Calculated properties

YRuGe [I4/mmm, no. 139] was studied in r2SCAN, where its bulk elastic modulus equals 94 GPa.
Zr4InC2Bi [P-6m2, no. 187] was studied in r2SCAN, where its bulk elastic modulus equals 126 GPa.
Within r2SCAN, Zr4CoRh [I422] is found to have a bulk elastic modulus of 118 GPa.
Y2AgAu [P4/mmm, no. 123] was studied in r2SCAN, where its bulk elastic modulus equals 83 GPa.
Within r2SCAN+rVV10, SrAg2InSe4 [I-42m, no. 121] is found to have a bulk elastic modulus of 50 GPa.
Within r2SCAN+rVV10, HgVO3 [P-1, no. 2] is found to have a bulk elastic modulus of 52 GPa.
SrNbRuAs2 [I-4m2, no. 119] was studied in r2SCAN, where its bulk elastic modulus equals 87 GPa.
BaCuCrS3 [P21/m, no. 11] was studied in r2SCAN, where its bulk elastic modulus equals 63 GPa.
C13H19NO3 [P21, no. 4] was studied in r2SCAN+rVV10, where its bulk elastic modulus equals 14 GPa.
Within r2SCAN, RhPd7 [Fm-3m, no. 225] is found to have a bulk elastic modulus of 186 GPa.
OsOCl2 [Immm, no. 71] was studied in r2SCAN+rVV10, where its bulk elastic modulus equals 61 GPa.
Within r2SCAN+rVV10, Cs2KPaS4 [P2/m, no. 10] is found to have a bulk elastic modulus of 32 GPa.